Relaxed structures from a DFT study of Al(C2H5)3 adsorbed on Al-terminated Al3Ti(110) precovered with 7.1 CH3 per nm²

They can include metastable forms and reference structures, such as a clean host or a free molecule. Learned potentials proposed many of the starting structures, and made any amorphous part.

A slab (Al67C16H45Ti18), relaxed in rev-vdW-DF2 with the first 48 atoms held:
146
Lattice="10.842 0 0 -2.7105 12.9145 0 0 0 27.5" pbc="T T F"
Al 1.355 2.152 6
Al 4.066 2.152 6
Al 6.776 2.152 6
Al 9.487 2.152 6
Al -1.355 6.457 6
Al 1.355 6.457 6
Al 4.066 6.457 6
Al 6.776 6.457 6
Al -1.355 10.762 6
Al 1.355 10.762 6
Al 4.066 10.762 6
Al 6.776 10.762 6
Al 0 0 7.355
Ti 2.711 0 7.355
Al 5.421 0 7.355
Ti 8.132 0 7.355
Ti 0 4.305 7.355
Al 2.71 4.305 7.355
Ti 5.421 4.305 7.355
Al 8.132 4.305 7.355
Al 0 8.61 7.355
Ti 2.711 8.61 7.355
Al 5.421 8.61 7.355
Ti 8.131 8.61 7.355
Al 1.355 2.152 8.71
Al 4.066 2.152 8.71
Al 6.776 2.152 8.71
Al 9.487 2.152 8.71
Al -1.355 6.457 8.71
Al 1.355 6.457 8.71
Al 4.066 6.457 8.71
Al 6.776 6.457 8.71
Al -1.355 10.762 8.71
Al 1.355 10.762 8.71
Al 4.066 10.762 8.71
Al 6.776 10.762 8.71
Ti 0 0 10.066
Al 2.711 0 10.066
Ti 5.421 0 10.066
Al 8.132 0 10.066
Al 0 4.305 10.066
Ti 2.71 4.305 10.066
Al 5.421 4.305 10.066
Ti 8.132 4.305 10.066
Ti 0 8.61 10.066
Al 2.711 8.61 10.066
Ti 5.421 8.61 10.066
Al 8.131 8.61 10.066
Al 9.482 2.156 11.274
Al 1.375 10.766 11.303
Al 1.355 2.142 11.448
Al 4.093 2.132 11.44
Al 1.356 6.44 11.424
Al 4.07 6.416 11.376
Al 9.465 6.443 11.428
Al -1.332 10.757 11.434
Al 6.772 10.808 11.388
Al 6.795 2.169 11.479
Al 6.744 6.489 11.454
Al 4.079 10.765 11.476
Ti -0.023 4.298 12.689
Ti 2.689 8.57 12.706
Ti 8.141 8.678 12.728
Ti 0.031 12.87 12.717
Ti 5.392 4.325 12.839
Ti 5.472 12.9 12.822
Al 2.662 4.208 12.901
Al 8.091 4.394 12.942
Al 5.403 8.648 12.877
Al -2.638 12.911 12.877
Al -0.02 8.515 12.989
Al 2.768 12.912 12.969
Al 9.503 2.212 13.817
Al 1.325 10.727 13.872
Al 4.051 6.509 14.005
Al 6.792 10.686 14.047
Al 4.051 2.026 14.183
Al -1.318 6.362 14.238
Al 1.376 6.437 14.228
Al 6.845 6.666 14.192
Al 1.292 2.178 14.293
Al 6.834 2.215 14.28
Al 3.942 10.569 14.288
Al -1.324 10.702 14.293
H 8.405 0.026 15.145
H 5.208 4.27 15.125
C 4.505 5.103 15.403
C 6.407 12.121 15.427
H 3.578 4.624 15.747
H 7.341 12.614 15.733
C 4.165 1.482 16.126
C 6.617 7.403 16.062
C 7.275 2.416 16.241
C 9.371 5.837 16.183
C 1.656 6.659 16.216
H 5.64 7.899 16.175
H 7.402 8.164 16.205
H 5.066 0.875 16.296
C 1.015 2.287 16.284
H 4.991 5.6 16.255
C 3.815 10.424 16.289
C -1.335 10.766 16.323
H 5.946 11.647 16.306
H 3.296 0.855 16.37
H 8.277 2.853 16.39
H -0.628 5.175 16.428
H 8.441 5.278 16.359
H 0.029 2.711 16.531
H 2.616 7.136 16.463
H 2.942 9.799 16.538
H 0.857 7.307 16.606
H -1.16 11.806 16.643
H 1.778 2.933 16.748
H 6.55 3.08 16.74
H 1.6 5.697 16.749
H 4.699 9.954 16.75
H -0.523 10.12 16.693
H 8.533 10.402 16.687
H 1.084 1.297 16.763
H 7.26 1.444 16.76
H 4.184 2.335 16.821
H 3.664 11.41 16.757
H 6.729 6.654 16.86
H 9.393 6.7 16.865
H 1.175 11.669 17.809
H 9.983 0.351 18.032
H 6.676 10.76 18.343
H 0.691 8.752 18.4
H 8.961 8.348 18.495
H 2.036 0.246 18.842
C 1.123 11.931 18.879
H 8.525 0.128 19.014
H 1.798 12.791 19.025
C 6.899 12.839 18.977
Al -1.694 10.823 19.055
C 7.23 11.343 19.105
C 0.143 8.426 19.3
C -1.322 8.888 19.284
C -0.318 12.23 19.325
H 0.245 7.33 19.356
H 1.552 11.082 19.433
H 10.074 0.508 19.786
H 6.831 10.963 20.066
H 9.026 8.572 20.224
H 0.686 8.847 20.161
H -0.321 12.472 20.407

A slab (Al67C16H45Ti18), relaxed in rev-vdW-DF2 with the first 48 atoms held:
146
Lattice="10.842 0 0 -2.7105 12.9145 0 0 0 27.5" pbc="T T F"
Al 1.355 2.152 6
Al 4.066 2.152 6
Al 6.776 2.152 6
Al 9.487 2.152 6
Al -1.355 6.457 6
Al 1.355 6.457 6
Al 4.066 6.457 6
Al 6.776 6.457 6
Al -1.355 10.762 6
Al 1.355 10.762 6
Al 4.066 10.762 6
Al 6.776 10.762 6
Al 0 0 7.355
Ti 2.711 0 7.355
Al 5.421 0 7.355
Ti 8.132 0 7.355
Ti 0 4.305 7.355
Al 2.71 4.305 7.355
Ti 5.421 4.305 7.355
Al 8.132 4.305 7.355
Al 0 8.61 7.355
Ti 2.711 8.61 7.355
Al 5.421 8.61 7.355
Ti 8.131 8.61 7.355
Al 1.355 2.152 8.71
Al 4.066 2.152 8.71
Al 6.776 2.152 8.71
Al 9.487 2.152 8.71
Al -1.355 6.457 8.71
Al 1.355 6.457 8.71
Al 4.066 6.457 8.71
Al 6.776 6.457 8.71
Al -1.355 10.762 8.71
Al 1.355 10.762 8.71
Al 4.066 10.762 8.71
Al 6.776 10.762 8.71
Ti 0 0 10.066
Al 2.711 0 10.066
Ti 5.421 0 10.066
Al 8.132 0 10.066
Al 0 4.305 10.066
Ti 2.71 4.305 10.066
Al 5.421 4.305 10.066
Ti 8.132 4.305 10.066
Ti 0 8.61 10.066
Al 2.711 8.61 10.066
Ti 5.421 8.61 10.066
Al 8.131 8.61 10.066
Al 9.478 2.16 11.282
Al 1.363 10.754 11.294
Al 4.079 2.138 11.437
Al 1.362 6.445 11.424
Al 4.073 6.421 11.38
Al 9.47 6.437 11.423
Al -1.328 10.743 11.438
Al 4.063 10.772 11.448
Al 6.784 10.801 11.412
Al 1.348 2.132 11.456
Al 6.785 2.182 11.465
Al 6.747 6.495 11.452
Ti 8.154 0.024 12.723
Ti -0.023 4.289 12.706
Ti 2.719 8.594 12.714
Ti 8.159 8.663 12.733
Ti 0.022 12.86 12.725
Ti 5.395 4.328 12.845
Al 5.466 0.026 12.943
Al 2.663 4.216 12.908
Al 8.099 4.361 12.944
Al 0.01 8.526 12.94
Al 5.432 8.7 12.918
Al -2.668 12.866 12.929
Al 9.491 2.149 13.844
Al 1.375 10.745 13.862
Al 4.065 6.513 14.005
Al 4.05 2.043 14.174
Al -1.31 6.373 14.212
Al 1.387 6.471 14.228
Al 6.85 6.64 14.166
Al 6.793 10.788 14.17
Al 1.29 2.178 14.29
Al 6.838 2.166 14.285
Al -1.289 10.661 14.294
Al 4.015 10.714 14.282
H 5.203 4.288 15.166
C 4.503 5.126 15.431
H 3.572 4.655 15.777
C 6.645 7.439 16.013
C 6.888 11.619 16.012
C 4.132 1.459 16.106
H 5.673 7.949 16.11
H 7.435 8.197 16.139
H 7.812 12.204 16.127
C 9.367 5.829 16.152
C 1.62 6.736 16.215
H 6.041 12.306 16.155
H 3.268 0.818 16.327
H 5.039 0.863 16.281
C 0.987 2.259 16.279
C 7.254 2.36 16.251
H 8.437 5.266 16.319
H 4.984 5.637 16.278
C -0.989 10.337 16.26
C 3.833 10.622 16.304
H 8.232 2.846 16.404
H -0.632 5.169 16.401
H -0.046 9.786 16.413
H -0.001 2.682 16.52
H 2.571 7.235 16.453
H 0.806 7.378 16.588
H 2.906 10.09 16.566
H 1.048 1.26 16.739
H 7.298 1.373 16.741
H -1.803 9.738 16.697
H 4.699 10.084 16.722
H 3.797 11.649 16.703
H 4.13 2.302 16.814
H 1.746 2.898 16.758
H 6.496 2.966 16.771
H 1.584 5.785 16.769
H 6.746 6.708 16.83
H 9.381 6.691 16.836
H 6.861 10.857 16.806
H -0.921 11.282 16.82
H 1.179 11.741 17.824
H 4.374 7.695 18.02
H 2.123 8.791 18.612
H 6.215 12.722 18.599
H 5.86 0.169 18.767
H 6.348 10.146 18.84
C 1.237 12.041 18.883
H 3.334 0.038 18.991
C 3.933 7.649 19.03
H 3.423 6.674 19.113
Al 3.837 10.63 19.203
C 2.995 8.838 19.291
C 2.694 12.244 19.325
C 5.783 10.784 19.546
H 0.743 11.244 19.462
C 6.361 12.209 19.563
H 4.779 7.636 19.736
H 7.443 12.227 19.775
H 2.558 8.743 20.304
H 5.87 12.831 20.328
H 2.719 12.575 20.382
H 5.958 10.305 20.53

A slab (Al67C16H45Ti18), relaxed in rev-vdW-DF2 with the first 48 atoms held:
146
Lattice="10.842 0 0 -2.7105 12.9145 0 0 0 27.5" pbc="T T F"
Al 1.355 2.152 6
Al 4.066 2.152 6
Al 6.776 2.152 6
Al 9.487 2.152 6
Al -1.355 6.457 6
Al 1.355 6.457 6
Al 4.066 6.457 6
Al 6.776 6.457 6
Al -1.355 10.762 6
Al 1.355 10.762 6
Al 4.066 10.762 6
Al 6.776 10.762 6
Al 0 0 7.355
Ti 2.711 0 7.355
Al 5.421 0 7.355
Ti 8.132 0 7.355
Ti 0 4.305 7.355
Al 2.71 4.305 7.355
Ti 5.421 4.305 7.355
Al 8.132 4.305 7.355
Al 0 8.61 7.355
Ti 2.711 8.61 7.355
Al 5.421 8.61 7.355
Ti 8.131 8.61 7.355
Al 1.355 2.152 8.71
Al 4.066 2.152 8.71
Al 6.776 2.152 8.71
Al 9.487 2.152 8.71
Al -1.355 6.457 8.71
Al 1.355 6.457 8.71
Al 4.066 6.457 8.71
Al 6.776 6.457 8.71
Al -1.355 10.762 8.71
Al 1.355 10.762 8.71
Al 4.066 10.762 8.71
Al 6.776 10.762 8.71
Ti 0 0 10.066
Al 2.711 0 10.066
Ti 5.421 0 10.066
Al 8.132 0 10.066
Al 0 4.305 10.066
Ti 2.71 4.305 10.066
Al 5.421 4.305 10.066
Ti 8.132 4.305 10.066
Ti 0 8.61 10.066
Al 2.711 8.61 10.066
Ti 5.421 8.61 10.066
Al 8.131 8.61 10.066
Al 4.067 10.769 11.332
Al 6.806 2.148 11.398
Al 1.357 2.156 11.416
Al 4.067 2.157 11.417
Al 9.506 2.176 11.433
Al 6.791 6.43 11.426
Al -1.346 6.466 11.445
Al 1.364 6.462 11.427
Al 4.068 6.453 11.438
Al -1.369 10.776 11.359
Al 6.764 10.763 11.406
Al 1.368 10.761 11.503
Ti 8.15 0.014 12.696
Ti 5.486 4.256 12.711
Ti 0.003 12.894 12.696
Al 2.789 4.256 12.812
Ti 2.693 8.617 12.848
Al -0.08 8.664 12.778
Ti 8.09 8.672 12.766
Al 10.827 0.017 12.866
Al 5.438 0.101 12.857
Al 8.195 4.296 12.911
Ti 0.064 4.383 12.85
Al 5.39 8.547 13.076
Al 4.098 10.85 13.908
Al -1.347 10.796 14.007
Al 1.405 2.009 14.107
Al 6.787 6.447 14.137
Al 1.383 6.511 14.101
Al 6.76 10.84 14.097
Al 6.81 2.127 14.164
Al 9.507 2.215 14.229
Al 4.126 6.349 14.201
Al 9.419 6.694 14.232
Al 4.11 2.398 14.314
Al 1.365 11.342 14.485
H 2.494 8.98 14.943
H 0.154 4.19 15.006
C 1.709 8.211 15.19
C 0.934 4.94 15.296
H 0.777 8.746 15.404
H 1.834 4.389 15.58
H 6.197 4.519 15.787
C 6.924 5.342 15.84
C 1.31 1.16 15.948
H 7.921 4.897 15.912
H 0.424 0.514 15.998
C 6.634 1.356 16.029
H 6.605 12.575 16.019
H 2.198 0.522 16.058
H 5.708 0.779 16.13
H 2.093 7.798 16.135
H 7.473 0.67 16.189
C 9.448 2.579 16.223
H 0.504 5.407 16.193
C 3.883 6.236 16.205
C -1.275 6.922 16.233
C 3.923 2.703 16.297
C 1.816 11.302 16.444
H 8.564 3.176 16.476
H 8.714 7.546 16.536
H -0.507 3.124 16.569
H 3.025 3.28 16.55
H 4.793 3.273 16.649
H 4.581 5.507 16.627
H 2.882 5.959 16.555
H 4.127 7.222 16.628
H -0.361 7.426 16.575
H 6.124 7.971 16.626
H -0.707 9.768 16.596
H 2.892 11.432 16.637
H 6.73 5.938 16.743
H 5.378 11.5 16.693
C 6.447 11.764 16.745
H 9.388 1.646 16.795
H 1.283 1.876 16.78
H 6.652 2.13 16.807
H 9.477 5.971 16.778
Al 7.561 10.077 16.759
H 3.885 1.764 16.867
H 1.491 10.374 16.932
H 1.29 12.138 16.937
H -1.102 11.378 17.184
C -1.377 10.313 17.283
C 6.469 8.582 17.478
H 4.544 9.626 17.732
H 7.11 7.909 18.075
C 6.801 12.271 18.165
H 7.811 12.706 18.198
C 5.245 9.002 18.311
H 8.8 0.135 18.491
H 4.674 8.128 18.669
C -1.102 9.832 18.72
H -1.324 8.76 18.837
H 6.758 11.473 18.925
H -0.047 9.981 19.008
H 5.527 9.582 19.203
H -1.715 10.375 19.457

A slab (Al67C16H45Ti18), relaxed in rev-vdW-DF2 with the first 48 atoms held:
146
Lattice="10.842 0 0 -2.7105 12.9145 0 0 0 27.5" pbc="T T F"
Al 1.355 2.152 6
Al 4.066 2.152 6
Al 6.776 2.152 6
Al 9.487 2.152 6
Al -1.355 6.457 6
Al 1.355 6.457 6
Al 4.066 6.457 6
Al 6.776 6.457 6
Al -1.355 10.762 6
Al 1.355 10.762 6
Al 4.066 10.762 6
Al 6.776 10.762 6
Al 0 0 7.355
Ti 2.711 0 7.355
Al 5.421 0 7.355
Ti 8.132 0 7.355
Ti 0 4.305 7.355
Al 2.71 4.305 7.355
Ti 5.421 4.305 7.355
Al 8.132 4.305 7.355
Al 0 8.61 7.355
Ti 2.711 8.61 7.355
Al 5.421 8.61 7.355
Ti 8.131 8.61 7.355
Al 1.355 2.152 8.71
Al 4.066 2.152 8.71
Al 6.776 2.152 8.71
Al 9.487 2.152 8.71
Al -1.355 6.457 8.71
Al 1.355 6.457 8.71
Al 4.066 6.457 8.71
Al 6.776 6.457 8.71
Al -1.355 10.762 8.71
Al 1.355 10.762 8.71
Al 4.066 10.762 8.71
Al 6.776 10.762 8.71
Ti 0 0 10.066
Al 2.711 0 10.066
Ti 5.421 0 10.066
Al 8.132 0 10.066
Al 0 4.305 10.066
Ti 2.71 4.305 10.066
Al 5.421 4.305 10.066
Ti 8.132 4.305 10.066
Ti 0 8.61 10.066
Al 2.711 8.61 10.066
Ti 5.421 8.61 10.066
Al 8.131 8.61 10.066
Al 9.478 2.16 11.282
Al 1.363 10.754 11.295
Al 4.08 2.138 11.438
Al 1.362 6.445 11.424
Al 4.073 6.421 11.38
Al 9.47 6.437 11.423
Al -1.328 10.743 11.438
Al 4.063 10.772 11.447
Al 6.784 10.801 11.411
Al 1.349 2.132 11.456
Al 6.785 2.181 11.465
Al 6.747 6.495 11.451
Ti 8.155 0.023 12.723
Ti -0.022 4.289 12.705
Ti 2.719 8.593 12.714
Ti 8.159 8.663 12.733
Ti 0.023 12.86 12.725
Ti 5.396 4.328 12.845
Al 5.466 0.026 12.945
Al 2.664 4.215 12.908
Al 8.1 4.361 12.944
Al 0.01 8.526 12.94
Al 5.432 8.7 12.917
Al -2.667 12.866 12.928
Al 9.492 2.149 13.844
Al 1.375 10.745 13.863
Al 4.066 6.513 14.005
Al 4.05 2.043 14.175
Al -1.309 6.372 14.212
Al 1.388 6.47 14.227
Al 6.851 6.638 14.163
Al 6.793 10.788 14.168
Al 1.29 2.177 14.289
Al 6.838 2.166 14.284
Al -1.289 10.66 14.294
Al 4.016 10.711 14.281
H 5.206 4.29 15.167
C 4.506 5.128 15.432
H 3.575 4.657 15.778
C 6.652 7.441 16.009
C 6.887 11.624 16.008
C 4.133 1.464 16.109
H 5.682 7.955 16.105
H 7.445 8.197 16.133
H 7.81 12.212 16.121
C 7.257 2.359 16.25
C 9.366 5.826 16.151
C 1.617 6.735 16.215
H 6.038 12.31 16.15
H 3.27 0.823 16.332
H 5.041 0.869 16.285
C 0.986 2.256 16.279
H 8.436 5.263 16.317
H 4.987 5.639 16.279
C -0.993 10.339 16.26
C 3.842 10.607 16.303
H 8.236 2.842 16.403
H -0.633 5.164 16.399
H -0.052 9.783 16.415
H -0.004 2.675 16.52
H 2.568 7.234 16.453
H 0.803 7.378 16.586
H 2.922 10.062 16.563
H 1.051 1.257 16.738
H 7.297 1.373 16.741
H -1.81 9.744 16.698
H 4.715 10.076 16.715
H 3.795 11.632 16.707
H 4.131 2.309 16.815
H 1.743 2.898 16.758
H 6.501 2.969 16.77
H 1.58 5.784 16.769
H 6.75 6.713 16.827
H 9.382 6.687 16.836
H 6.863 10.864 16.803
H -0.919 11.284 16.819
H 1.217 11.72 17.797
H 4.39 7.662 17.992
H 2.145 8.748 18.619
H 6.232 12.695 18.604
H 5.885 0.135 18.782
H 6.373 10.117 18.824
C 1.262 12.003 18.861
C 3.965 7.612 19.008
H 0.645 12.911 18.976
H 3.46 6.634 19.097
Al 3.86 10.592 19.196
C 3.026 8.796 19.285
C 2.713 12.202 19.323
H 0.763 11.196 19.422
C 5.807 10.748 19.535
C 6.382 12.174 19.563
H 4.821 7.601 19.701
H 7.465 12.193 19.771
H 2.603 8.696 20.305
H 5.893 12.788 20.335
H 2.724 12.52 20.385
H 5.984 10.261 20.516

A slab (Al67C16H45Ti18), relaxed in rev-vdW-DF2 with the first 48 atoms held:
146
Lattice="10.842 0 0 -2.7105 12.9145 0 0 0 27.5" pbc="T T F"
Al 1.355 2.152 6
Al 4.066 2.152 6
Al 6.776 2.152 6
Al 9.487 2.152 6
Al -1.355 6.457 6
Al 1.355 6.457 6
Al 4.066 6.457 6
Al 6.776 6.457 6
Al -1.355 10.762 6
Al 1.355 10.762 6
Al 4.066 10.762 6
Al 6.776 10.762 6
Al 0 0 7.355
Ti 2.711 0 7.355
Al 5.421 0 7.355
Ti 8.132 0 7.355
Ti 0 4.305 7.355
Al 2.71 4.305 7.355
Ti 5.421 4.305 7.355
Al 8.132 4.305 7.355
Al 0 8.61 7.355
Ti 2.711 8.61 7.355
Al 5.421 8.61 7.355
Ti 8.131 8.61 7.355
Al 1.355 2.152 8.71
Al 4.066 2.152 8.71
Al 6.776 2.152 8.71
Al 9.487 2.152 8.71
Al -1.355 6.457 8.71
Al 1.355 6.457 8.71
Al 4.066 6.457 8.71
Al 6.776 6.457 8.71
Al -1.355 10.762 8.71
Al 1.355 10.762 8.71
Al 4.066 10.762 8.71
Al 6.776 10.762 8.71
Ti 0 0 10.066
Al 2.711 0 10.066
Ti 5.421 0 10.066
Al 8.132 0 10.066
Al 0 4.305 10.066
Ti 2.71 4.305 10.066
Al 5.421 4.305 10.066
Ti 8.132 4.305 10.066
Ti 0 8.61 10.066
Al 2.711 8.61 10.066
Ti 5.421 8.61 10.066
Al 8.131 8.61 10.066
Al 9.482 2.156 11.276
Al 1.372 10.764 11.301
Al 4.092 2.132 11.44
Al 1.357 6.443 11.425
Al 4.071 6.418 11.378
Al 9.466 6.441 11.427
Al 6.748 6.49 11.444
Al -1.332 10.753 11.445
Al 6.774 10.809 11.389
Al 1.356 2.142 11.451
Al 6.794 2.169 11.477
Al 4.077 10.766 11.459
Ti -0.018 4.295 12.693
Ti 2.694 8.575 12.706
Ti 8.141 8.673 12.729
Ti 0.031 12.868 12.722
Ti 5.396 4.324 12.839
Ti 5.467 12.905 12.812
Al 2.665 4.212 12.915
Al 8.097 4.38 12.936
Al 5.406 8.651 12.879
Al -2.642 12.906 12.88
Al 5.476 0.004 12.97
Al -0.018 8.516 12.973
Al 9.504 2.202 13.823
Al 1.329 10.727 13.87
Al 4.05 6.505 14.009
Al 6.794 10.699 14.051
Al 4.053 2.038 14.183
Al -1.312 6.346 14.232
Al 1.376 6.452 14.234
Al 6.845 6.63 14.158
Al 1.291 2.167 14.3
Al 6.837 2.21 14.285
Al 3.952 10.593 14.257
Al -1.321 10.683 14.319
H 5.193 4.296 15.173
H 5.739 12.886 15.281
C 4.499 5.136 15.445
C 6.478 12.079 15.503
H 3.568 4.667 15.793
H 7.422 12.571 15.779
C 6.66 7.439 16.003
C 4.163 1.483 16.123
H 5.693 7.958 16.093
H 7.46 8.188 16.125
C 7.269 2.424 16.247
C 9.37 5.844 16.181
C 1.623 6.762 16.217
H 5.069 0.884 16.294
C 0.997 2.242 16.291
H 4.986 5.645 16.289
C 3.837 10.46 16.276
C -1.29 10.662 16.33
H 3.299 0.848 16.361
H 8.268 2.869 16.393
H -0.627 5.187 16.436
H 8.441 5.284 16.36
H 2.586 7.244 16.446
H 6.085 11.55 16.383
H 0.006 2.657 16.535
H 2.916 9.916 16.536
H 0.824 7.434 16.57
H 6.54 3.083 16.743
H 4.708 9.908 16.665
H -0.504 9.965 16.668
H 3.797 11.481 16.693
H -1.05 11.655 16.74
H 1.066 1.243 16.751
H 7.261 1.454 16.77
H 4.175 2.335 16.821
H 1.752 2.886 16.77
H 1.563 5.827 16.797
H 6.749 6.713 16.824
H 8.598 10.329 16.769
H 9.388 6.716 16.852
H 1.327 11.627 17.771
H 4.432 7.568 17.971
H 6.512 10.248 18.334
H 6.239 12.838 18.33
H 6 0.117 18.656
H 2.304 8.724 18.8
C 1.413 11.933 18.827
H 0.779 12.828 18.948
C 4.149 7.591 19.036
Al 4.056 10.592 19.065
C 6.031 10.806 19.161
C 2.877 12.179 19.226
C 6.558 12.251 19.206
H 7.66 12.3 19.241
H 3.658 6.628 19.257
C 3.258 8.801 19.354
H 0.958 11.128 19.426
H 5.091 7.616 19.607
H 6.366 10.266 20.068
H 6.182 12.786 20.092
H 2.92 12.511 20.282
H 2.957 8.764 20.421

A slab (Al67C16H45Ti18), relaxed in rev-vdW-DF2 with the first 48 atoms held:
146
Lattice="10.842 0 0 -2.7105 12.9145 0 0 0 27.5" pbc="T T F"
Al 1.355 2.152 6
Al 4.066 2.152 6
Al 6.776 2.152 6
Al 9.487 2.152 6
Al -1.355 6.457 6
Al 1.355 6.457 6
Al 4.066 6.457 6
Al 6.776 6.457 6
Al -1.355 10.762 6
Al 1.355 10.762 6
Al 4.066 10.762 6
Al 6.776 10.762 6
Al 0 0 7.355
Ti 2.71 0 7.355
Al 5.421 0 7.355
Ti 8.132 0 7.355
Ti 0 4.305 7.355
Al 2.71 4.305 7.355
Ti 5.421 4.305 7.355
Al 8.132 4.305 7.355
Al 0 8.61 7.355
Ti 2.71 8.61 7.355
Al 5.421 8.61 7.355
Ti 8.132 8.61 7.355
Al 1.355 2.152 8.71
Al 4.066 2.152 8.71
Al 6.776 2.152 8.71
Al 9.487 2.152 8.71
Al -1.355 6.457 8.71
Al 1.355 6.457 8.71
Al 4.066 6.457 8.71
Al 6.776 6.457 8.71
Al -1.355 10.762 8.71
Al 1.355 10.762 8.71
Al 4.066 10.762 8.71
Al 6.776 10.762 8.71
Ti 0 0 10.066
Al 2.71 0 10.066
Ti 5.421 0 10.066
Al 8.132 0 10.066
Al 0 4.305 10.066
Ti 2.71 4.305 10.066
Al 5.421 4.305 10.066
Ti 8.132 4.305 10.066
Ti 0 8.61 10.066
Al 2.71 8.61 10.066
Ti 5.421 8.61 10.066
Al 8.132 8.61 10.066
Al 9.477 2.16 11.282
Al 1.365 10.758 11.29
Al 4.078 2.137 11.437
Al 1.362 6.443 11.425
Al 4.073 6.421 11.377
Al 9.47 6.437 11.424
Al -1.326 10.744 11.434
Al 6.783 10.8 11.414
Al 1.347 2.129 11.456
Al 6.784 2.182 11.464
Al 6.746 6.495 11.457
Al 4.063 10.772 11.451
Ti 8.156 0.023 12.723
Ti -0.024 4.289 12.705
Ti 2.72 8.589 12.715
Ti 8.161 8.667 12.735
Ti 0.021 12.857 12.722
Ti 5.393 4.326 12.843
Al 5.464 0.024 12.931
Al 2.661 4.21 12.903
Al 8.097 4.365 12.947
Al 5.434 8.704 12.921
Al -2.667 12.857 12.941
Al 0.01 8.521 12.952
Al 9.492 2.149 13.843
Al 1.37 10.744 13.855
Al 4.07 6.512 13.999
Al 4.047 2.029 14.175
Al -1.311 6.376 14.216
Al 1.391 6.462 14.23
Al 6.851 6.654 14.18
Al 6.795 10.786 14.189
Al 1.29 2.179 14.29
Al 6.837 2.163 14.278
Al -1.287 10.651 14.303
Al 4.017 10.731 14.273
H 5.209 4.268 15.136
C 4.506 5.102 15.405
H 3.576 4.628 15.748
C 6.625 7.407 16.044
C 6.835 11.596 16.044
C 4.13 1.446 16.108
C 7.247 2.366 16.244
C 9.37 5.829 16.156
C 1.649 6.689 16.22
H 5.648 7.905 16.162
H 7.408 8.172 16.177
H 7.784 12.125 16.217
H 6.02 12.326 16.153
H 3.263 0.807 16.326
H 5.035 0.847 16.283
C 0.987 2.26 16.28
H 8.448 5.252 16.317
H 4.988 5.606 16.255
C -0.995 10.366 16.292
C 3.743 10.65 16.266
H 8.226 2.85 16.397
H -0.62 5.183 16.412
H -0.115 9.721 16.448
H 0.008 2.705 16.519
H 2.601 7.184 16.465
H 2.764 10.21 16.511
H 0.839 7.321 16.614
H 1.021 1.256 16.733
H 7.285 1.382 16.739
H -1.887 9.874 16.715
H 4.514 10.028 16.748
H 3.787 11.654 16.716
H 4.127 2.288 16.817
H 1.76 2.876 16.767
H 6.489 2.98 16.757
H 1.613 5.725 16.752
H 6.745 6.664 16.846
H 9.365 6.691 16.841
H 6.714 10.824 16.818
H -0.823 11.335 16.787
H 1.039 12.066 18.238
H 1.66 9.318 18.299
H 7.199 9.257 18.431
H -0.455 7.849 18.613
H -1.439 12.651 18.81
H 6.696 11.73 19.022
C 1.39 8.822 19.245
Al -1.356 10.144 19.244
C 0.686 12.387 19.232
H 3.587 0.557 19.302
H 1.964 7.881 19.289
C -0.125 8.595 19.362
C 7.546 9.73 19.37
C -0.792 12.033 19.463
C 6.62 10.901 19.744
H 5.558 10.605 19.787
H 1.338 11.893 19.968
H 7.444 8.923 20.121
H 1.764 9.47 20.053
H -0.349 8.108 20.332
H -1.087 12.338 20.487
H 6.879 11.318 20.729
